Computed values

Calculations on Nb2W3TiC6 (No. 99) with PBEsol yield a formation energy of -0.3 eV per atom. Calculations on MoCrSb4 (Cm) (+2.4% biaxial strain in the (001) plane) with r2SCAN yield a magnetic moment of 0.0 μB per atom.